According to r2SCAN+rVV10, tetragonal SnO has a reflectivity for light of wavelength 450 nm of 34 %, a reflectivity for light of wavelength 550 nm of 31 %, a reflectivity for light of wavelength 633 nm of 27 % and a reflectivity for light of wavelength 650 nm of 27 %.

According to r²SCAN, HfFeAl4 (Pmma) has a Bader partial charge averaged over Hf sites of 1.27 e, a Bader partial charge averaged over Fe sites of -4.59 e and a Bader partial charge averaged over Al sites of 0.83 e.

At the r2SCAN+rVV10 level, NpBr2F (R3m, #160) shows a 6d orbital population per Np atom (occupied states) of 1.2, an occupied Np 6d band center relative to the valence band maximum of -4.48 eV, a 5f orbital population per Np atom (occupied states) of 4.2, an occupied Np 5f band center relative to the valence band maximum of -0.17 eV, a 4p orbital population per Br atom (occupied states) of 5.3 and an occupied Br 4p band center relative to the valence band maximum of -3.09 eV.

According to r²SCAN, Sr3Pd2Si4 (C2/m) has a 44 component of the elastic stiffness tensor in Voigt notation of 42.7 GPa, a 55 component of the elastic stiffness tensor in Voigt notation of 52.6 GPa, a 66 component of the elastic stiffness tensor in Voigt notation of 40.4 GPa, a 15 component of the elastic stiffness tensor in Voigt notation of -7.6 GPa, a 25 component of the elastic stiffness tensor in Voigt notation of -16.5 GPa and a 35 component of the elastic stiffness tensor in Voigt notation of -20.2 GPa.

At the r2SCAN+rVV10 level, BaAgP (P-6m2) shows an effective mass of electrons of 1.40 m_e.

At the r²SCAN level, Pd3PtIn (P-1, #2) shows an electronic density of states N(EF) with SO coupling of 0.50 per eV per atom.

At the r²SCAN level, Ta2MoZn (P4/mmm, #123) shows an electronic density of states N(EF) with SO coupling of 0.29 per eV per atom.

At the r²SCAN level, Sr3Pt3Ga8 (C2/m, #12) shows a hyperbolic bandwidth of 0.00 eV and an average interband dielectric loss factor ε″ over the 800–2500 nm band of 45.

At the r2SCAN+rVV10 level, Tl4TeSe5 (I4/m) shows a real part of the dielectric function at 633 nm of -9.0 and an imaginary part of the dielectric constant at a wavelength of 633 nm of 29.

At the r²SCAN level, La3N2Br (P63/mmc, #194) shows a 5d orbital population per La atom (occupied states) of 1.7, a centroid of the occupied La 5d PDOS (EF = 0) of -2.65 eV, a 4f orbital population per La atom (occupied states) of 0.2, a centroid of the occupied La 4f PDOS (EF = 0) of -2.74 eV, a 2p orbital population per N atom (occupied states) of 3.9 and a centroid of the occupied N 2p PDOS (EF = 0) of -3.30 eV.

At the r²SCAN level, Zr2ZnGa3 (R-3m, #166) shows a mean Zr Bader volume of 16.8 Å^3, a mean Zn Bader volume of 15.4 Å^3 and a mean Ga Bader volume of 17.4 Å^3.

At the r2SCAN+rVV10 level, YAlSe3 (Pm) shows a slope of Eg versus pressure of -63.8 meV/GPa, a calculated dE_g/d ln V of 2.00 eV, a calculated derivative of the smallest direct gap with respect to ln V of 1.64 eV and a bulk modulus under hydrostatic loading of 31.3 GPa.

According to r²SCAN, Zr5NbC6 (C2/m, #12) has a 46 component of the elastic stiffness tensor in Voigt notation of 9.7 GPa.

At the r2SCAN+rVV10 level, NH4CuPO4·H2O (P21/c) shows a hole DOS effective mass of 12 m_e, a NV (300 K) of 1.1e+21 cm⁻³, a VB1–VB2 splitting in the spin channel of the VBM of 0.01 eV and an energy separation between the spin-up and spin-down valence-band maxima of 0.03 eV.

At the r2SCAN+rVV10 level, PrAgSb2 (P4/nmm, #129) shows a volume-normalised absorption cross-section of a small spherical particle in water over 400–700 nm of 14 μm²/μm³ and a volume-normalised absorption cross-section of a small spherical particle in water over 700–1350 nm of 6.6 μm²/μm³.

At the HSE06 level, KBa2Al2F11 (I4/mmm, #139) shows a calculated band gap of 9.6 eV.